the MoRu(11-20) surface [P-6m2] (6.8 Å slab) was studied in r2SCAN+SOC, where its N(E) within ~0.2 eV of EF equals 1.124 states/eV per atom.

Within DFT (PBEsol), Ca2P [R-3m] is found to have a N(E) within ~0.2 eV of EF of 0.623 states/eV per atom and a ⟨vF⟩ of 2.891 10⁵ m/s.

the TiWN(11-20) surface [P3m1] (4.5 Å slab) was studied in DFT (PBE), where its N(E) within ~0.2 eV of EF equals 0.665 states/eV per atom.

the TaVN2(100) surface [Imm2] (7.1 Å slab) was studied in DFT (r2SCAN), where its N(E) within ~0.2 eV of EF equals 0.591 states/eV per atom.